Computed values

Q: What does r2SCAN+rVV10 give for the band of the bend of OH bonded to Mo and Si (one mode per cell) at the reacting site after the step O-MoOCl3* + H → O-MoOCl2* + HCl (earlier: MoOCl4 binds at O-H and loses Cl as HCl) on α-cristobalite SiO₂(101) slab bearing 4.9 single silanols (≡Si-OH) per square nanometer of surface (1.6 nm² cell) (remark: not checked against measurements; the product may have lower forms)?
A: The infrared intensity I⊥ (per cell, field perpendicular to the surface plane) is 100 km/mol.